Calculated properties

* BaSrTeS [R3m]: r2SCAN+rVV10 atomic volume 34.6 Å³ per atom
* Ag1 Mg1 O4 V1 [I-4]: r²SCAN calculated minimum direct energy gap 2.88 eV
* Au5 Li4 [I4/mmm]: r²SCAN mean Bader charge on lithium atoms 0.87 e, mean Bader charge on gold atoms -0.70 e
* Ag1 Ca1 Sb1 Te3 [P21/m]: r2SCAN+SOC spin splitting ΔEVB 0.00 meV, α (VB spin splitting) 0.00 eV Å, CB spin splitting 0.00 meV, conduction band spin splitting parameter αc 0.00 eV Å
* Au8 Mg1 Zn2 [C2/m]: r²SCAN average imaginary part of the interband relative permittivity (800–2500 nm) 51
* Ag1 Sc1 Zr2 [Pmma]: r²SCAN enthalpy of formation -0.09 eV per atom
* Cu1 S6 Ti3 [R-3]: r²SCAN plasma energy 2.35 eV, Fermi-surface rms average of vF 3.14 ×10⁵ m/s, ρ0 × λ 29.5 ×10⁻¹⁶ Ω m², minimum unscreened plasma frequency 1.41 eV, maximum plasma energy ħω_p 2.70 eV, product of resistivity and electron mean free path along the most favourable axis 22.6 ×10⁻¹⁶ Ω m²
* As3 Ca2 Pt7 Sc1 [I-4m2]: r²SCAN plasma energy 2.52 eV, Fermi-surface rms average of vF 3.83 ×10⁵ m/s, ρ0 × λ 33.1 ×10⁻¹⁶ Ω m², minimum unscreened plasma frequency 2.11 eV, maximum plasma energy ħω_p 2.70 eV, product of resistivity and electron mean free path along the most favourable axis 27.1 ×10⁻¹⁶ Ω m²
* MnNi4Pt [F-43m]: r²SCAN reflectance at a wavelength of 450 nm 58 %, reflectance at a wavelength of 550 nm 58 %, reflectance at a wavelength of 633 nm 62 %, reflectance at a wavelength of 650 nm 61 %
* Ga3O3N [R-3m]: r²SCAN number of electrons in occupied 4s states per Ga atom 0.6, centroid of the occupied Ga 4s PDOS (E_VBM = 0) -6.16 eV, number of electrons in occupied 4p states per Ga atom 0.8, centroid of the occupied Ga 4p PDOS (E_VBM = 0) -3.97 eV, number of electrons in occupied 2p states per O atom 4.9, centroid of the occupied O 2p PDOS (E_VBM = 0) -3.40 eV
* Br6 Ni1 V1 [P-31m]: r2SCAN+U+rVV10 atomic volume 27.1 Å³ per atom
* Y3Pt2Zn9 [Immm]: r²SCAN imaginary part of the interband dielectric function at 3 eV 9.1, imaginary part of the interband dielectric function at 5 eV 8.0